DFT results

AgCrTe2 in #160, biaxially strained by +3% in the (0001) plane by LDA -> lowest optical phonon at the zone centre (negative if imaginary) 60.93 cm⁻¹
TiNbN2 in Pmm2 by PET-MAD-S 1.6 (machine-learned potential) -> lowest optical phonon at the zone centre (negative if imaginary) 254.5 cm⁻¹
Rb2LuAgI6 in Fm-3m by PBEsol -> lowest optical phonon at the zone centre (negative if imaginary) -28.99 cm⁻¹
Mg3Cd4S2Se5 in #160 by PET-OMAD-S (machine-learned potential) -> lowest optical phonon at the zone centre (negative if imaginary) 20.04 cm⁻¹
Hf4Cr2CN in P-3m1 by PET-OMat-S (machine-learned potential) -> lowest optical phonon at the zone centre (negative if imaginary) 39.54 cm⁻¹
TiNbO4 in Pmn21 by MACE-MPA-0 (machine-learned potential) -> lowest optical phonon at the zone centre (negative if imaginary) 45.68 cm⁻¹
Cu2OSe in #115 by PBE -> lowest optical phonon at the zone centre (negative if imaginary) 124.6 cm⁻¹
rock-salt HfC in Fm-3m, -2.4% biaxial strain in the (001) plane by RPBE -> lowest optical phonon at the zone centre (negative if imaginary) 386.7 cm⁻¹
cubic SrF2 in #225 by PBE -> lowest optical phonon at the zone centre (negative if imaginary) 195.3 cm⁻¹, mean electronic relative permittivity 2.215; vs experiment: electronic permittivity 2.07 (fluorite)
CaZrRh6Si4 in #191 by MACE-MPA-0 (machine-learned potential) -> lowest optical phonon at the zone centre (negative if imaginary) -127.2 cm⁻¹
zinc-blende GaSb, -4.5% equibiaxial strain in (111), other strain components zero by PBE -> lowest optical phonon at the zone centre (negative if imaginary) 232.4 cm⁻¹
PbSi2C3 in P3m1, at 6 GPa by PBEsol+D3 -> lowest optical phonon at the zone centre (negative if imaginary) 103.3 cm⁻¹
GeSi3 in #42, uniaxial ε_[001] = -1.5%, ε⊥ = 0 by SevenNet-l3i5 (machine-learned potential) -> lowest optical phonon at the zone centre (negative if imaginary) 150.3 cm⁻¹
ThP2C in #166, in the ThB2C lattice by r²SCAN -> lowest optical phonon at the zone centre (negative if imaginary) -492.4 cm⁻¹
open-framework Si (Si24) in Cmcm by LDA -> lowest optical phonon at the zone centre (negative if imaginary) 55.16 cm⁻¹
Sn2GeSi in R3m, at 1 GPa by GFN1-xTB (tight binding) -> lowest optical phonon at the zone centre (negative if imaginary) 33.48 cm⁻¹